At the DFT (PBEsol) level, As incorporated on the Zn sublattice (AsZn) in indium gallium zinc oxide in R3m (ordered model, q = +1) (remark: its small supercell probably lowers the symmetry; rough, as it relaxed to another structure than r2SCAN's; that move may be an artifact of one k-point) shows a distance from As to O (the nearest O) of 1.92 Å, a stretching force constant between As and O (the nearest O) of 7.7 eV/Å², a distance from As to O (the 2nd nearest O) of 1.95 Å, a stretching force constant between As and O (the 2nd nearest O) of 6.1 eV/Å², a distance from As to O (the 3rd nearest O) of 1.97 Å and a stretching force constant between As and O (the 3rd nearest O) of 3.4 eV/Å². According to DFT (PBEsol), calcium fluoride in Fm-3m (fluorite structure) has a lattice constant a of 5.418 Å. Experimentally, it has a = 5.46 Å (fluorite, 298 K). According to transition-state theory on r2SCAN+rVV10, H2 adsorbed on amorphous WO3 with 4.1 OH per nm² (a model of tungsten's native oxide), carrying the product of O-H* + MoO2Cl2 → O-MoO2Cl* + HCl (lateral cell area: 1.46 nm²) (remark: not checked against measurements; one patch of a glass that a learned potential made; the precursor's own reaction is doubtful) has a log10 of the prefactor of molecular desorption in s⁻¹ (250 °C) of 11.8, a log10 of the rate constant of molecular desorption in s⁻¹ (150 °C) of 12.5, a log10 of the rate constant of molecular desorption in s⁻¹ (250 °C) of 12.4, a log10 of the rate constant of molecular desorption in s⁻¹ (350 °C) of 12.3 and a log10 of the rate constant of molecular desorption in s⁻¹ (450 °C) of 12.2. According to HISS, a pair made of a missing C atom and a missing C atom (VC–VC) in 4H-silicon carbide in P6_3mc (C_h–C_k site pair, M(q = +3) = 1 μ_B, M(q = +2) = 0 μ_B) (remark: the pair isn't bound at some charges; such values missed their lab check) has a vertical emission energy if radiative (electron capture at charge +3) of 2.21 eV, a vertical photoionization energy (electron release from charge +2) of 3.62 eV, a vertical emission energy if radiative (hole capture at charge +2) of 0.06 eV and a vertical photoionization energy (hole release from charge +3) of 1.48 eV. At the rev-vdW-DF2 level, H diffusion into the Cu(110) surface (H coverage 1.8 atoms/nm², from the most stable surface site to the most stable subsurface site up to 2.15 Å deep) shows an overall barrier (without zero-point energy) of 0.89 eV, a zero-point correction to the barrier of 0.01 eV and a rate prefactor (300 °C) of 8.1e+12 s⁻¹. According to r2SCAN ΔSCF on r2SCAN+rVV10 geometries, a Xe atom (bonded to Ti of the surface) of reacted XeF2 (split into Xe (on Ti) and 2 × F (on Ti)) on TiSi2(001) (Strukturbericht C54, clean surface) (0.64 nm⁻² coverage) (remark: its lab check passed, but had no case like this; the thin slab distorts; the surface is metastable, as it has a lower form; other products may be lower) has a core-level Xe 3d5/2 binding energy (from the Fermi level, calibrated to one measured line) of 671.09 eV. According to r2SCAN+rVV10, the reaction O-H* + AlCl3 → O-AlCl2* + HCl (first ligand exchange) on hydroxylated monoclinic HfO2(-111), with 2.3 terminal OH and 2.3 bridging OH per nm² (1.31 nm² cell) (remark: other bonds change too; the saddle covers only part of the step; the saddle may be that of another motion; so low a frequency is only rough) has a lower bound on the transition state's imaginary frequency of 27 cm-1. At the ωB97M-V//ωB97X-D3(BJ) level, the gas-phase dissociative electron attachment e⁻ + MnBr2 → MnBr⁻ + Br (remark: not checked against measurements) shows a thermochemical threshold energy at 0 K of 2.33 eV. According to r2SCAN with semicore states, an O atom (bonded to 3 Ga at 1.87 to 1.96 Å) in amorphous Ga2O3 (defect-free, quenched sample 3) (remark: such values missed their lab check; a learned potential made the glass) has a quadrupole coupling C_Q of ¹⁷O of 4.46 MHz. According to r2SCAN ΔSCF on r2SCAN+rVV10 geometries, a Xe atom (no bond to the surface) of reacted XeF2 (split into Xe (with no bond to the surface), F (with no bond to the surface) and F (on Al)) on AlN(0001) with 0.75 ML NH2 and 0.25 ML NH3 together capping every top Al atom (1.00 nm⁻² coverage) (remark: not checked against measurements; the slab has an unscreened polarization field; other products may be lower) has a core-level Xe 3d5/2 binding-energy shift (relative to Xe bonded to 2 F in gaseous XeF2) of -4.97 eV, an initial-state part of the Xe 3d5/2 shift (relative to Xe bonded to 2 F in gaseous XeF2) of -4.11 eV and a final-state (screening) part of the Xe 3d5/2 shift (relative to Xe bonded to 2 F in gaseous XeF2) of -0.86 eV. At the r2SCAN on r2SCAN+rVV10 geometries level, a C atom (in a molecule with no bond to the surface; bonded to 3 H and C; one of 4 alike) of intact adsorbed Si(OEt)4 on α-cristobalite SiO2(101) with 4.9 single silanols per nm² (coverage 0.61 per nm²) shows a Bader charge of C (ground state) of 0.03 e, a Bader charge of C (with the core hole, counting its charge) of -1.12 e, an adsorbate's gain of Bader electrons with the core hole (which overstates the charge transfer) of 0.05 and a range of the initial-state C 1s shifts over the like atoms (highest less lowest) of 0.39 eV. At the ωB97M-V/C-PCM//B3LYP-D4 level, the aqueous cleavage of the Si-O bond of SiF3-OB(OH)2 (a cluster model of borosilicate glass) by HF2⁻ (3 further explicit waters, etchant at 1 mol/L, an alternative to the lowest path found, associative path) (remark: this method missed its lab check; rough, as a constrained structure stands in for a saddle) shows a Gibbs energy barrier at 25 °C (largest rise from the reactants or any minimum reached first) of 19.3 kJ/mol. According to r2SCAN+rVV10, the reaction O-H* + MoCl5 → O-MoCl4* + HCl at a full inhibitor layer of benzenethiol (bound by PhSH + OH* → C6H5S* + H2O; 2.7 per nm²), less one molecule per cell, on a-Al2O3 (7.2 OH/nm²) (lateral cell area: 1.11 nm²) (remark: not checked against measurements; one patch of a glass that a learned potential made; the slab has a lower form) has a transition-state energy (relative to the separated reactants) of -0.30 eV, an activation barrier (from the adsorbed state) of 1.39 eV, a shift of the transition-state energy by the inhibitor (inhibited less uninhibited surface, each at its best site) of 1.01 eV, a reaction energy (from the separated reactants to the adsorbed products) of -0.74 eV and a reaction energy (from the separated reactants to the separated products) of -0.52 eV. According to HSE06-D3(BJ)//r2SCAN+rVV10 with a ωB97M-V cluster correction, the etch step (*O)(*Si)(*SiH)SiF + HF(g) → (*Si)(*SiH)SiF2···*OH (HF adding across the Si-O back bond; O inserted in one of its back bonds) on silicon (100) surface in the 2×1 reconstruction with one hydrogen atom at each end of every dimer (periodic slab with a lateral area of 1.18 nm²) (remark: r2SCAN+rVV10 missed its lab check on barriers) has an activation barrier (from the adsorbed state) of 1.20 eV, a transition-state energy (relative to the separated reactants) of 0.85 eV and a reverse barrier of 0.39 eV. At the HSE06 hybrid DFT level, Si incorporated on the Hf sublattice (SiHf) in ordered Hf0.5Zr0.5O2 in Pc (ordered alloy, lowest-energy configuration for each charge state) (remark: the supercell may bias an open shell's anisotropy; not checked against measurements) shows a lowest principal value of the elastic dipole (positive if it expands the crystal) (charge +1, Fermi level at the valence band top) of 1.8 eV, a middle principal value of the elastic dipole (positive if it expands the crystal) (charge +1, Fermi level at the valence band top) of 9.4 eV and a highest principal value of the elastic dipole (positive if it expands the crystal) (charge +1, Fermi level at the valence band top) of 13.2 eV. According to B3LYP-D4/C-PCM, the first intermediate in the aqueous cleavage of the Si-Si bond of SiF2-Si on an edge of a ten-atom cage cut from silicon and capped with H, as on a (100) face (a cluster model of silicon) by OH⁻ (3 further explicit waters, etchant at 1 mol/L, associative path; at this point: adduct) has a Si-Si distance (bond to the leaving group) of 2.364 Å, a Si-O distance (new bond) of 1.698 Å and an angle between the new bond and the bond to the leaving group of 124 degrees. According to PBE0-D3(BJ), gaseous PtCp2 has a shortest Pt-C distance (centre to ligand) of 2.103 Å, a longest Pt-C distance (centre to ligand) of 2.766 Å, an intrinsic atomic orbital charge on the central Pt of 0.63 e and a Bader charge on the central Pt of 0.28 e. At the ωB97M-V//ωB97X-D3(BJ) level, gaseous CH3N(CH2)CH2CH3 (remark: not checked against measurements; the ion is at best metastable) shows an adiabatic electron affinity of -0.33 eV. At the rev-vdW-DF2 level, substitutional C at a top-layer Si site of the Si-terminated CoSi2(111) surface shows a height of C above the clean surface's top atoms of -0.33 Å, a displacement of C from the lattice site of 0.66 Å, a distance from C to the nearest Co of 1.81 Å, a distance from C to the nearest Si of 2.03 Å, a Bader charge of C of -0.86 e and a largest displacement of a host atom of 0.21 Å. At the rev-vdW-DF2 level, AlH(hfac) on Ru(0001) (hfac: hexafluoroacetylacetonate) shows a net Bader charge on the adsorbate of -0.32 e, a work function change on adsorption (one adsorbate per 1.59 nm²) of -0.10 eV and a highest harmonic wavenumber of the adsorbate of 3050 cm-1. At the r2SCAN+rVV10 level, the reaction C5H14NSi* + H2O → SiMe3(NMe2) + OH* at a full inhibitor layer of (dimethylamino)trimethylsilane (bound by SiMe3(NMe2) → SiC5H14N* + ½ H2; 2.0 per nm²) on pristine Mo(110) (lateral cell area: 1.54 nm²) shows a zero-point correction to the transition-state energy (relative to the separated reactants) of -0.06 eV. According to r2SCAN meta-GGA, an O atom (bonded to 1 In, 1 Ga and 2 Zn; 3.42 Å from the defect) at an O vacancy (charge +2; the missing O was bonded to 1 In and 3 Zn; nearest metals Zn at 2.0 Å, Zn at 2.0 Å, Zn at 2.3 Å, In at 2.4 Å and In at 3.3 Å) in amorphous phase of In-Ga-Zn-O with 1:1:2 cation stoichiometry (remark: not checked against measurements; a learned potential made the glass; includes a lasting rearrangement of the glass; without the cell's charged background, about 0.2 eV higher per unit of positive charge; with the core hole its sign may differ) has an initial-state O 1s binding-energy shift (relative to its element's mean in the defect-free film) of 0.50 eV and an initial-state O 1s binding-energy shift (relative to the same atom without the defect) of 0.42 eV. According to rev-vdW-DF2, MgNi2-type NbZn2 has a highest phonon frequency, without LO-TO splitting of 317 cm-1, a zero-point energy of 0.031 eV/atom and a vibrational entropy at 298 K per mole of formula units of 96.6 J/(mol K). At the r2SCAN-D4//ωB97X-D3(BJ) level, the gas-phase dissociative electron attachment e⁻ + NiCl2(NMe3) → NiCl(NMe3) + Cl⁻ (remark: not checked against measurements) shows a thermochemical threshold energy at 0 K of 0.12 eV.